We ran G0W0@ωB97X-D3(BJ)//ωB97X-D3(BJ) on gaseous iPr-fmd (name: the neutral radical of the N,N'-diisopropylformamidinato ligand) (remark: not checked against measurements) and found that its IE of occupied level 1, numbered from the top with degenerate levels merged is 9.3 eV, its IE of occupied level 2, numbered from the top with degenerate levels merged is 9.7 eV, its IE of occupied level 3, numbered from the top with degenerate levels merged is 10.1 eV, its IE of occupied level 4, numbered from the top with degenerate levels merged is 10.5 eV, its IE of occupied level 5, numbered from the top with degenerate levels merged is 11.1 eV and its IE of occupied level 6, numbered from the top with degenerate levels merged is 11.7 eV. We ran G0W0@ωB97X-D3(BJ)//ωB97X-D3(BJ) on gaseous TeCl(NHMe) (name: chloro(methylamido)tellurium) and found that its IE of occupied level 1, numbered from the top with degenerate levels merged is 8.3 eV. We ran G0W0@ωB97X-D3(BJ)//ωB97X-D3(BJ) on gaseous Zn(SiH3) (name: (silyl)zinc) (remark: not checked against measurements) and found that its IE of occupied level 1, numbered from the top with degenerate levels merged is 7.1 eV, its IE of occupied level 2, numbered from the top with degenerate levels merged is 10.1 eV, its IE of occupied level 3, numbered from the top with degenerate levels merged is 11.0 eV, its IE of occupied level 4, numbered from the top with degenerate levels merged is 12.4 eV, its IE of occupied level 5, numbered from the top with degenerate levels merged is 16.8 eV and its IE of occupied level 6, numbered from the top with degenerate levels merged is 17.0 eV. We ran G0W0@ωB97X-D3(BJ)//ωB97X-D3(BJ) on gaseous AlCl2(NH3) (name: amminedichloroaluminium) (remark: not checked against measurements) and found that its IE of occupied level 1, numbered from the top with degenerate levels merged is 7.6 eV, its IE of occupied level 2, numbered from the top with degenerate levels merged is 11.1 eV, its IE of occupied level 3, numbered from the top with degenerate levels merged is 11.4 eV, its IE of occupied level 4, numbered from the top with degenerate levels merged is 11.8 eV, its IE of occupied level 5, numbered from the top with degenerate levels merged is 12.6 eV and its IE of occupied level 6, numbered from the top with degenerate levels merged is 13.4 eV. When gaseous ZrCl2(NEt2) (name: dichloro(diethylamido)zirconium) is calculated with G0W0@ωB97X-D3(BJ)//ωB97X-D3(BJ) (remark: not checked against measurements), the IE of occupied level 1, numbered from the top with degenerate levels merged is 7.0 eV, the IE of occupied level 2, numbered from the top with degenerate levels merged is 9.2 eV, the IE of occupied level 3, numbered from the top with degenerate levels merged is 11.2 eV, the IE of occupied level 4, numbered from the top with degenerate levels merged is 11.4 eV, the IE of occupied level 5, numbered from the top with degenerate levels merged is 11.6 eV and the IE of occupied level 6, numbered from the top with degenerate levels merged is 12.1 eV. When gaseous Ru(iPrCp) (name: (isopropylcyclopentadienyl)ruthenium) is calculated with G0W0@ωB97X-D3(BJ)//ωB97X-D3(BJ) (remark: not checked against measurements), the IE of occupied level 1, numbered from the top with degenerate levels merged is 5.4 eV, the IE of occupied level 2, numbered from the top with degenerate levels merged is 6.6 eV, the IE of occupied level 3, numbered from the top with degenerate levels merged is 7.0 eV, the IE of occupied level 4, numbered from the top with degenerate levels merged is 7.1 eV, the IE of occupied level 5, numbered from the top with degenerate levels merged is 7.4 eV and the IE of occupied level 6, numbered from the top with degenerate levels merged is 9.1 eV. When gaseous Ga(O2CH)3 (name: tris(formato)gallium) is calculated with G0W0@ωB97X-D3(BJ)//ωB97X-D3(BJ), the IE of occupied level 1, numbered from the top with degenerate levels merged is 11.8 eV. We ran G0W0@ωB97X-D3(BJ)//ωB97X-D3(BJ) on gaseous AlMe2Ph (name: dimethyl(phenyl)aluminium) and found that its IE of occupied level 1, numbered from the top with degenerate levels merged is 9.1 eV. When gaseous SnOCl (name: chlorooxotin) is calculated with G0W0@ωB97X-D3(BJ)//ωB97X-D3(BJ) (remark: not checked against measurements), the IE of occupied level 1, numbered from the top with degenerate levels merged is 10.4 eV, the IE of occupied level 2, numbered from the top with degenerate levels merged is 10.5 eV, the IE of occupied level 3, numbered from the top with degenerate levels merged is 11.3 eV, the IE of occupied level 4, numbered from the top with degenerate levels merged is 11.8 eV, the IE of occupied level 5, numbered from the top with degenerate levels merged is 11.8 eV and the IE of occupied level 6, numbered from the top with degenerate levels merged is 11.9 eV. We ran G0W0@ωB97X-D3(BJ)//ωB97X-D3(BJ) on gaseous B(SiH3)Cl2 (name: dichloro(silyl)borane) and found that its IE of occupied level 1, numbered from the top with degenerate levels merged is 10.8 eV, its IE of occupied level 2, numbered from the top with degenerate levels merged is 11.9 eV, its IE of occupied level 3, numbered from the top with degenerate levels merged is 12.3 eV, its IE of occupied level 4, numbered from the top with degenerate levels merged is 12.8 eV, its IE of occupied level 5, numbered from the top with degenerate levels merged is 13.9 eV and its IE of occupied level 6, numbered from the top with degenerate levels merged is 15.0 eV. We ran G0W0@ωB97X-D3(BJ)//ωB97X-D3(BJ) on gaseous MoO2(OH) (name: hydroxodioxomolybdenum) (remark: not checked against measurements) and found that its IE of occupied level 1, numbered from the top with degenerate levels merged is 9.3 eV, its IE of occupied level 2, numbered from the top with degenerate levels merged is 11.5 eV, its IE of occupied level 3, numbered from the top with degenerate levels merged is 12.2 eV, its IE of occupied level 4, numbered from the top with degenerate levels merged is 12.4 eV, its IE of occupied level 5, numbered from the top with degenerate levels merged is 13.0 eV and its IE of occupied level 6, numbered from the top with degenerate levels merged is 13.3 eV. When gaseous GeMe2(OMe) (name: methoxodimethylgermanium) is calculated with G0W0@ωB97X-D3(BJ)//ωB97X-D3(BJ) (remark: not checked against measurements), the IE of occupied level 1, numbered from the top with degenerate levels merged is 7.7 eV, the IE of occupied level 2, numbered from the top with degenerate levels merged is 10.2 eV, the IE of occupied level 3, numbered from the top with degenerate levels merged is 10.5 eV, the IE of occupied level 4, numbered from the top with degenerate levels merged is 11.0 eV, the IE of occupied level 5, numbered from the top with degenerate levels merged is 11.1 eV and the IE of occupied level 6, numbered from the top with degenerate levels merged is 11.4 eV.